DFT results

| compound | system | functional | remark | onset temperature of the ALD window in a scan from 50 to 400 °C [°C] |
|---|---|---|---|---|
| thermal ALD of Ru on Ru(0001) from Ru(Me-amd)2(CO)2, then O3, then H2 | doses: 10 Pa for 2 s then 100 Pa for 10 s then 100 Pa for 10 s, with 5 s purges, Me-amd: N,N'-dimethylacetamidinate | a mean-field microkinetic model on r2SCAN+rVV10//rev-vdW-DF2 (worse than guessing on published processes) | this model missed its lab check; the model has no sink for the precursor's carbon, so any that stays limits growth | 225 |
| thermal (plasma-free) ALD of Rh on Rh(111), RhH(CO)4 + H2O2 chemistry | doses: 10 Pa for 2 s then 100 Pa for 10 s, with 5 s purges | a mean-field microkinetic model on rev-vdW-DF2 (worse than guessing on published processes) | this model missed its lab check; the model has no sink for the precursor's carbon, so any that stays limits growth; rests on which adsorbates are assumed to crowd each other; the precursor may go on decomposing, so the real window may end far lower; the film may be impure | 50 |
| three-reactant thermal ALD of iridium on the Ir(111) facet, with an IrCl(CO)3 dose, then an O3 dose, then a H2 dose | doses: 10 Pa for 2 s then 100 Pa for 10 s then 100 Pa for 10 s, with 5 s purges | a mean-field microkinetic model on rev-vdW-DF2 (worse than guessing on published processes) | this model missed its lab check; the model has no sink for the precursor's carbon, so any that stays limits growth; the film may be impure; by-products leave only because the model's crowding weakens their binding | 100 |